Simulation summary

* zinc blende ZnO with Mg on 50% of the cation sites, stress-free, one quasi-random Zn24Mg24O48 cell: PBEsol (remark: not checked against measurements) energy referenced to the wurtzite polymorph 32.9 meV per formula unit
* rock salt GaN with Mg on 4.17% of the cation sites and Ti on 4.17% of the cation sites, stress-free, one quasi-random Ga44Mg2Ti2N48 cell: r²SCAN+rVV10 (remark: this method missed its lab check) energy referenced to the wurtzite polymorph 773.5 meV per formula unit
* layered hexagonal (held flat) Ga0.75Sc0.25N with compensating vacancies on 2.08% of the cation sites and compensating vacancies on 2.08% of the N sites, stress-free, one quasi-random Ga35Sc12N47 cell: r²SCAN (remark: not checked against measurements) energy referenced to the wurtzite polymorph 256.5 meV per formula unit
* layered hexagonal (held flat) GaN with Li on 12.5% of the cation sites and Nb on 12.5% of the cation sites, stress-free, one quasi-random Ga36Li6Nb6N48 cell: PBEsol (remark: not checked against measurements) energy referenced to the wurtzite polymorph 183.6 meV per formula unit
* rock salt AlN with Sc on 8.33% of the cation sites, stress-free, one quasi-random Al44Sc4N48 cell: LDA (remark: the same calculation in r2SCAN+rVV10 missed its lab check) energy referenced to the wurtzite polymorph 142.9 meV per formula unit
* sphalerite-type Ga0.75Sc0.25N with B occupying 8.33% of the cation sublattice, stress-free, one quasi-random Ga32Sc12B4N48 cell: r²SCAN+rVV10 (remark: not checked against measurements) energy referenced to the wurtzite polymorph 48.4 meV per formula unit
* rock salt GaN with Lu on 8.33% of the cation sites, stress-free, one quasi-random Ga44Lu4N48 cell: PBEsol (remark: the same calculation in r2SCAN+rVV10 missed its lab check) energy referenced to the wurtzite polymorph 714.3 meV per formula unit
* sphalerite-type Al0.75Sc0.25N with Gd occupying 16.7% of the cation sublattice, stress-free, one quasi-random Al28Sc12Gd8N48 cell: HSE06 on r²SCAN+rVV10 geometries (remark: not checked against measurements) energy referenced to the wurtzite polymorph 120.0 meV per formula unit
* AlN, layered hexagonal, buckling suppressed by constraint, Ga dopant on 66.7% of cation sites, stress-free, one quasi-random Ga32Al16N48 cell: LDA (remark: not checked against measurements) energy referenced to the wurtzite polymorph 419.3 meV per formula unit
* rock salt GaN with Y on 50% of the cation sites, stress-free, one quasi-random Ga24Y24N48 cell: PBEsol (remark: the same calculation in r2SCAN+rVV10 missed its lab check) energy referenced to the wurtzite polymorph 215.2 meV per formula unit
* Zn/Ta co-doped zinc-blende AlN (16.7% Zn and 8.33% Ta, as fractions of cation sites), stress-free, one quasi-random Al36Zn8Ta4N48 cell: PBEsol (remark: not checked against measurements) energy referenced to the wurtzite polymorph 82.2 meV per formula unit
* Mg/Ti co-doped zinc-blende Al0.67Sc0.33N (8.33% Mg and 8.33% Ti, as fractions of cation sites), stress-free, one quasi-random Al24Sc16Ti4Mg4N48 cell: r²SCAN (remark: not checked against measurements) energy referenced to the wurtzite polymorph 118.6 meV per formula unit